Calculated properties

* orthorhombic Al₂GaAs₃ in #44, at p = 6 GPa: DFT (PBEsol) wavenumber of the lowest-lying optical phonon at the Brillouin zone centre (negative if imaginary) 72.35 cm-1, mean electronic dielectric constant ε_∞ 10.16, direction-averaged n(0) 3.187